α-quartz SiO2 in P3_221, #154, point defect V_Si, net magnetization 0 μB (q = 0), 1 μB (q = -1), metastable geometry for q = -1 by r²SCAN (remark: a lower electronic state was found; one charge is never the lowest (negative U); one vibration describes it poorly; such barriers missed their lab check, and real ones can be far lower) => classical activation energy for hole capture at charge -1, from the CC diagram 0.11 eV
Mo(NH3)Cl* → MoCl* + NH3* on the Mo/N-terminated β-Mo2N(001) surface by harmonic transition-state theory on rev-vdW-DF2 (remark: this method missed its lab check on barriers; the program warned about an electronic state) => lg(k_rev/s⁻¹) at 300 °C, site-normalised, unit coverages 4.7
NiSi in Pnma, #62, MnP-type cell with c > a > b, [001] shear loading on (010), otherwise stress-free by r²SCAN (remark: not checked against measurements; not well converged with the k-mesh, so an early peak may not be real) => engineering shear strain γ_m corresponding to the stress maximum 11.2 %
InP in F-43m, #216, [11-2] shear on (111) at fixed hydrostatic p = 4 GPa, other σ_ij relaxed, σ and ε taken with respect to the unsheared state at p by r²SCAN => In-P bond length (most elongated bond of this type) under a shear strain of 38.5% 2.570 Å, In-P bond length (most elongated bond of this type) under a shear strain of 42% 2.578 Å
otherwise clean Si(001)-2×1, reaction H* + H* → H2(g) (recombinative desorption) at facing atoms of two dimer rows (Si-H and Ge-H), 2.36 nm² cell by RPBE//r2SCAN+rVV10 (remark: not checked against measurements; a bare dimer is flat rather than buckled in some state; a state with two lone dangling bonds may have a lower, spin-polarized form; its electronic state is in doubt) => E_rxn, adsorbed final state, no desorption 1.62 eV
fluorinated m-HfO2(-111) (18.3 F/nm²) with adsorbed NH3, molecular adsorption, coverage 0.76 nm⁻² by rev-vdW-DF2//r2SCAN+rVV10 (remark: not checked against measurements; the surface is metastable, as it has a lower form; a bond of the surface opens) => electronic adsorption energy ΔE_ads, exothermic negative -1.23 eV
one Ir atom on free-standing monolayer 1H-WSe2 with one Se vacancy in the upper face by rev-vdW-DF2 on r2SCAN+rVV10 geometries (remark: not checked against measurements; from below, a trap on the path costs more to leave) => through-layer migration barrier for an atom landing on the upper face, relative to its landing site 3.35 eV, out-of-plane diffusion barrier across the sheet from the bottom side, from the landing site 0.23 eV
Si(110) covered with hydrogen except at the reacting site, band of the Si-H stretch of SiH bonded to Ge and two Si (one mode per cell) at the reacting site before the step SiH4(g) → SiH3* + H* (at two bonded surface atoms (bare Ge and bare Ge)), 1.3 nm² supercell by PBEsol => mean length of the bonds involved in the stretch 1.513 Å